Computed values

| compound | system | theory | remark | ¹⁷O quadrupolar coupling constant C_Q [MHz] |
|---|---|---|---|---|
| a-InGaZnO4 at a low density of 5.24 g/cm³ | O atom (bonded to 1 Ga and 3 Zn; 3.22 Å from the defect) at an O vacancy (charge +2; the missing O was bonded to 1 Ga and 3 Zn; nearest metals Zn at 1.8 Å, Ga at 2.0 Å, Zn at 2.8 Å, Zn at 2.8 Å and In at 3.5 Å) | LAK on r2SCAN geometries | such values missed their lab check; a learned potential made the glass; includes a lasting rearrangement of the glass | 2.24 |